Computed values

formula & symmetry & case & method & remark & result \\
\hline
Hg2SiTe4 & I-42m & neutral mercury antisite on the silicon site, 35 atoms per supercell & r²SCAN & - & mean radial shift ⟨Δr⟩ of the defect's first neighbours (negative if inward) 0.288 Å; largest displacement of a host atom 0.292 Å \\
Zn4CuSc5 & P4/mmm & - & GGA-PBEsol & - & E_f -0.36 eV atom⁻¹ \\
GeSi2N4 & Pm & - & r²SCAN+rVV10 & - & calculated E_gap 4.20 eV \\
GaY2CaO & P4/mmm & - & HSE & - & calculated E_gap 0.00 eV \\
ZrSbSe & Immm & - & r²SCAN & - & lowest Γ-point phonon frequency excluding acoustic modes (imaginary reported as negative) 76.09 cm⁻¹ \\
CeCoGe3 & I4mm & (100) surface, 10.6 Å film & GGA-PBEsol & doubtful & density of states within about 0.2 eV of the Fermi energy 1.523 states/eV per atom \\
(110) RhNb4Ti4 surface & I4/mmm & film thickness 13.6 Å & HISS & - & calculated E_gap 0.00 eV \\
(110) Zn2PdTi surface & F-43m & film thickness 8.6 Å & optB88-vdW & - & WF 4.53 eV \\
stannite CZTSe & - & cobalt on the copper site, 1/8 substitution & WC & doubtful: the moment doesn't fit the electron count, so bands are partly filled on this k-mesh & total magnetic moment per cell 2.377 Bohr magnetons; largest single-site spin moment (m_max) 2.084 Bohr magnetons \\
SnZn5Ca6 & Immm & - & GGA-PBEsol & - & bulk modulus K 38 GPa \\
Ga3PdCa3Ge2 & P31m & neutral germanium antisite on the palladium site, pure-element reservoirs, 54-atom supercell & GGA-PBEsol & - & energy of formation 0.82 eV \\
wolframite-type ScNbO4 & P2/c & Ga substituting for Nb, 1 in 4 & r²SCAN & - & total magnetic moment per cell 2.001 Bohr magnetons; largest single-site spin moment (m_max) 0.674 Bohr magnetons \\
LaPtRhGe2 & P4/nmm & - & r²SCAN & - & E_f -1.03 eV atom⁻¹ \\
(101) BiAgOSe surface & P4/nmm & film thickness 11.0 Å & HSEsol+SOC & - & conduction band minimum below the vacuum level 4.58 eV \\
(010) RbH2OF surface & Pnma & film thickness 4.1 Å & BLYP & doubtful: the cells may differ in a second way, such as a distortion that only some of them made, so their differences needn't come from the stated change & calculated E_gap 4.69 eV \\
Föppl-structure lithium peroxide & - & lead on the lithium site (site 1 of 2), 1/36 substitution & GGA-PBEsol & - & total magnetic moment per cell 1 Bohr magnetons; largest single-site spin moment (m_max) 0.069 Bohr magnetons \\
3C-silicon carbide & F-43m & platinum on the silicon site, 1/16 substitution & r²SCAN+rVV10 & doubtful: it includes the strain energy of another functional's geometry & substitutional energy 5.39 eV \\
(10-10) In3Cu2Au3Pd surface & P-62m & film thickness 19.8 Å & HSE & doubtful & density of states within about 0.2 eV of the Fermi energy 0.289 states/eV per atom \\
LaOAt & - & neutral astatine monovacancy in a sheet, 24 atoms per supercell & HSE & doubtful & ionization potential 3.52 eV \\
SnHgCu2S2Se2 & C2 & bromine on the sulfur site, 1/8 substitution & r²SCAN+D3(BJ) & - & calculated electronic gap between occupied and empty levels 0.000 eV \\
AuCuRb10O4Te2 & I4/mmm & - & BEEF-vdW & - & average volume per atom 35.7 A^3/atom \\
(010) ZnCa2NAs surface & P21/m & film thickness 3.8 Å & HSE & - & conduction band minimum below the vacuum level 1.95 eV \\
Au2Ni7 & P-31m & iron on the nickel site (next to 6 Au and 6 Ni), 1/21 substitution & r²SCAN & - & density of states within about 0.4 eV of the Fermi energy 1.059 states/eV per atom; spin polarization around the Fermi energy -70.30 %; total magnetic moment per cell 18.63 Bohr magnetons; largest single-site spin moment (m_max) 3.293 Bohr magnetons \\
ZrSc4N5 & Immm & - & r²SCAN+SOC & doubtful: it includes the strain energy of another functional's geometry & E_f -2.18 eV atom⁻¹ \\
Ca3Ga4Al2 & C2/m & neutral Ga vacancy (4-fold site), 27-atom cell & r²SCAN & - & density of states within about 0.4 eV of the Fermi energy 0.349 states/eV per atom \\
LaMnRuP2 & I-4m2 & (100) surface, 8.0 Å film & HSE & doubtful & WF 3.54 eV \\
(010) InBi2S4I surface & C2/m & film thickness 7.9 Å & HSE & - & average nearest-neighbour interatomic distance 2.574 Å; z_max − z_min of the slab's atomic positions 7.110 Å; min. internuclear distance 2.417 Å \\
(001) Pd4CaGe2 surface & P42/mnm & film thickness 3.9 Å & r²SCAN & - & average nearest-neighbour interatomic distance 2.516 Å; z_max − z_min of the slab's atomic positions 2.203 Å; min. internuclear distance 2.431 Å \\
lutetium fluoride & Pm-3m & barium on the lutetium site, 1/8 substitution & DD-RSH-CAM & doubtful: the run may have ended in a false, metastable or unconverged electronic or spin state & calculated largest Eg near the Fermi energy 10.12 eV; calculated electronic gap between occupied and empty levels 0.000 eV; total magnetic moment per cell 1 Bohr magnetons; largest single-site spin moment (m_max) 0.266 Bohr magnetons \\
ZnCo3 & R-3m & - & GGA-PBEsol & - & lowest Γ-point phonon frequency excluding acoustic modes (imaginary reported as negative) 100.3 cm⁻¹ \\
(110) Y2CaSe4 surface & Imma & film thickness 14.5 Å & HSEsol+SOC & - & conduction band minimum below the vacuum level 3.48 eV \\
AlAuV4C2 & P-6m2 & - & r²SCAN+SOC & - & calculated E_gap 0.00 eV \\